First-principles data

With rVV10, we obtain for S7 Se1 W2 Zr2 (space group P3m1) a mean density of states in a window of roughly ±0.4 eV centred on EF of 0.289 states/eV per atom, a G_VRH of 21.31 GPa, a Hill Young's modulus EH of 55.93 GPa, a stiffness matrix element C11 of 150.4 GPa, a stiffness matrix element C12 of 65.32 GPa and a stiffness matrix element C13 of 11.25 GPa. With HSE06, we obtain for ordered V2Si0.25Ge0.75 (space group P422) a mean density of states in a window of roughly ±0.4 eV centred on EF of 0.485 states/eV per atom, a G_VRH of 88.62 GPa, a Hill Young's modulus EH of 231.0 GPa, a stiffness matrix element C11 of 292.0 GPa, a stiffness matrix element C12 of 187.9 GPa and a stiffness matrix element C13 of 111.4 GPa. Calculations on Ga2 Ni1 Zr6 (space group P-62m) with HSE12 yield a mean density of states in a window of roughly ±0.4 eV centred on EF of 0.744 states/eV per atom and a maximum zone-centre phonon frequency ω_max of the modelled cell of 226.1 cm^-1. With WC, we obtain for Au1 Ga1 In1 Ti1 (space group Pmmm) a mean density of states in a window of roughly ±0.4 eV centred on EF of 0.524 states/eV per atom. Calculations on Al1 Au2 Pt1 (space group I4/mcm) with GGA-PBEsol yield a mean density of states in a window of roughly ±0.4 eV centred on EF of 0.398 states/eV per atom. Calculations on As2 C1 V2 (space group C2/m) with BEEF-vdW yield a mean density of states in a window of roughly ±0.4 eV centred on EF of 0.644 states/eV per atom. With HLE17, we obtain for InGa5N4As2 (space group P1) a mean density of states in a window of roughly ±0.4 eV centred on EF of 0.044 states/eV per atom. With revTPSS, we obtain for S2 Sc1 Y1 (space group P4/mmm) a mean density of states in a window of roughly ±0.4 eV centred on EF of 0.498 states/eV per atom and a mixing energy relative to ScS and YS in the Fm-3m structure of 38.68 meV per atom. With SOGGA, we obtain for Co3 Pt1 Si8 (space group Pm-3m) a mean density of states in a window of roughly ±0.4 eV centred on EF of 0.308 states/eV per atom and a maximum zone-centre phonon frequency ω_max of the modelled cell of 463.3 cm^-1. Calculations on Rh1 Sn2 (space group Fm-3m) with LAK (remark: doubtful) yield a mean density of states in a window of roughly ±0.4 eV centred on EF of 0.434 states/eV per atom. Calculations on C6 Mo1 Si5 (space group P3m1) with GGA-PBEsol yield a mean density of states in a window of roughly ±0.4 eV centred on EF of 0.185 states/eV per atom, a G_VRH of 150.1 GPa, a Hill Young's modulus EH of 367.9 GPa, a stiffness matrix element C11 of 452.0 GPa, a stiffness matrix element C12 of 125.3 GPa and a stiffness matrix element C13 of 86.53 GPa. With HISS, we obtain for As4 Cu2 Si1 Sn1 (space group I-42m) a mean density of states in a window of roughly ±0.4 eV centred on EF of 0.257 states/eV per atom. Calculations on Cu2 Mg1 Rh1 (space group P4/mmm) with LDA yield a mean density of states in a window of roughly ±0.4 eV centred on EF of 0.517 states/eV per atom. Calculations on Mo2 Ru4 Si1 Ti5 (space group I4/mmm) with GGA-PBEsol yield a mean density of states in a window of roughly ±0.4 eV centred on EF of 0.645 states/eV per atom, a G_VRH of 96.20 GPa, a Hill Young's modulus EH of 252.5 GPa, a maximum zone-centre phonon frequency ω_max of the modelled cell of 373.8 cm^-1, a mixing energy relative to Ti3MoRu2 and Si3MoRu2 in the P4/mmm structure of -35.46 meV per atom and a Poisson's ratio (Voigt–Reuss–Hill average) of 0.312. Calculations on ordered In0.5Ga2.5Te2 (space group Cm) with LDA yield a mean density of states in a window of roughly ±0.4 eV centred on EF of 0.317 states/eV per atom and a mixing energy relative to In3Te2 and Ga3Te2 in the R-3m structure of 5.328 meV per atom. Calculations on Pd2 Pt1 Sn1 (space group P4/mmm) with GGA-PBEsol yield a mean density of states in a window of roughly ±0.4 eV centred on EF of 0.346 states/eV per atom, a maximum zone-centre phonon frequency ω_max of the modelled cell of 209.9 cm^-1 and a mixing energy relative to Pt3Sn and Pd3Sn in the Pm-3m structure of -14.59 meV per atom. Calculations on Hf1 In3 Sc2 (space group P4/mmm) with HISS (remark: doubtful: the cells may be in different spin or electronic states, so their differences needn't come from the stated change) yield a mean density of states in a window of roughly ±0.4 eV centred on EF of 0.614 states/eV per atom. Calculations on Cu10SnGe (space group C2/m) (at 6 GPa) with r²SCAN yield a mean density of states in a window of roughly ±0.4 eV centred on EF of 0.269 states/eV per atom. Calculations on PbSi7C2Ge6 (space group Imm2) (+1.6% uniaxial strain along [001]) with r²SCAN yield a mean density of states in a window of roughly ±0.4 eV centred on EF of 0.192 states/eV per atom, a strain energy of 1.326 meV per atom and an applied uniaxial stress (σ > 0 for tension) of 1.481 GPa. With HSE06, we obtain for Fe1 Si2 (space group Fmmm) a mean density of states in a window of roughly ±0.4 eV centred on EF of 0.165 states/eV per atom and a maximum spin magnetic moment on a single atom of 1.938 μB. Calculations on Ce4 Ge3 Mn4 Si1 (space group I4mm) (under 5 GPa) with GGA-PBEsol yield a mean density of states in a window of roughly ±0.4 eV centred on EF of 1.900 states/eV per atom. Calculations on Nb1 Se2 (space group R-3m) with HSEsol yield a mean density of states in a window of roughly ±0.4 eV centred on EF of 0.458 states/eV per atom. With r2SCAN+D3(BJ), we obtain for AsP3 (space group P-3m1) a mean density of states in a window of roughly ±0.4 eV centred on EF of 0.087 states/eV per atom, a maximum zone-centre phonon frequency ω_max of the modelled cell of 497.4 cm^-1 and an alloy formation energy referenced to the P-3m1 phases of phosphorus and arsenic of 15.67 meV per atom. With GGA-PBEsol, we obtain for Ag2 Ca1 Ge2 (space group Fmmm) a mean density of states in a window of roughly ±0.4 eV centred on EF of 0.312 states/eV per atom.